Simulation summary

DFT-PBEsol predicts that a Ba dopant on a Ga site in GaN (q = -1) (remark: from a small supercell, whose images affect the defect strongly) has a distance between Ba and its 3 nearest N neighbours of 2.39 Å, a Ba–N stretching force constant for the 3 nearest N neighbors of 7.8 eV/Å², an interatomic distance r(Ba–N) to the 4th closest N atom of 2.46 Å and a Ba–N stretching force constant for the 4th nearest N atom of 6.2 eV/Å².